Within RPBE at r2SCAN's lattice, vanadium (V, which isn't a vacancy) on Si's site next to interstitial C in 4H-SiC in P63mc (4H polytype, charge +3, Cs symmetry, local vibrational mode: the highest of 4, an asymmetric C-C-C stretch) is found to have a harm. freq. of 1380 cm-1. CH2CH* dissociation into CH2* and CH* on the Co/Si-terminated CoSi2(110) surface was studied in RPBE//rev-vdW-DF2, where its forward barrier Ea,fwd, referenced to the adsorbed reactant equals 1.20 eV. Within DFT (PBEsol), polar orthorhombic (Pca2_1) HfO2, Sr on 3.12% of cation sites, compensating O vacancies on 1.56% of O sites, uncompensated O vacancies on 1.56% of O sites (zero stress, one Hf31SrO62 SQS supercell, coherent switching, oxygen moving across the cation planes, Pbcm pathway) (remark: the same calculation in r2SCAN+rVV10 missed its lab check; real films switch at far lower fields) is found to have a forward-switching intrinsic Ec, from the steepest gradient of the energy–polarization path of 18.6 MV/cm and an intrinsic switching field from the maximum slope of the energy path, backward of 18.7 MV/cm. The point defect As_{i} in zircon-type ZrSiO4 was studied in HSE06 hybrid DFT (remark: a lower state may be missing; the host's gap may be too narrow; this method missed its lab check), where its (1+/1−) transition level above the valence band equals 4.01 eV, its (1+/1−) transition level below the conduction band equals 2.44 eV, its (1−/3−) transition level above the valence band equals 5.11 eV and its (1−/3−) transition level below the conduction band equals 1.35 eV.